Computed values

1. Cu (space group Fm-3m), Mn-C pair (Mn on Cu's site and interstitial C), 108-site supercell, 1.86 Å apart, sharing 4 host neighbours, C beside 5 Cu: r2SCAN meta-GGA minimum C-Cu distance 1.92 Å